- amorphous Ga-Zn oxide (Ga:Zn = 2:1), Zn atom (bonded to 4 O; 3.88 Å from the defect) at an O vacancy holding one H (charge -1; as H on metal; the missing O was bonded to 3 Ga; nearest metals Ga at 1.2 Å, Ga at 1.8 Å, Ga at 2.8 Å, Ga at 2.9 Å and Zn at 3.5 Å): DFT (r2SCAN) (remark: such values missed their lab check; a learned potential made the glass; metals trap two of the electrons) ⁶⁷Zn NMR quadrupolar coupling parameter C_Q -19.0 MHz, asymmetry parameter η of the electric field gradient tensor 0.67